{"compound": "one N atom on free-standing monolayer h-BN with a four-atom hole (one N and its three neighbours) whose 6 rim atoms each carry one H", "system": "landing-site geometry", "method": "HSE06-D3(BJ) on r2SCAN+rVV10 geometries", "remark": "bonds of the sheet break open", "net magnetic moment [μ_B]": 1, "calculated electronic bandgap at the Gamma point (periodic sheet, 74 atoms) [eV]": 2.73}
{"compound": "H interstitial within a freestanding 1T-PtS2 monolayer", "method": "HSE06", "remark": "the same atoms are lower as another defect; such sites, shapes and spins missed their lab check", "overall spin moment when the charge is +1 [μ_B]": 2, "shortest H–S bond length, charge state +1 [Å]": 1.35, "H Bader charge, charge state +1 [e]": 0.04, "overall spin moment when the charge is 0 [μ_B]": 1, "shortest H–S bond length, charge state 0 [Å]": 1.36, "H Bader charge, charge state 0 [e]": 0.08}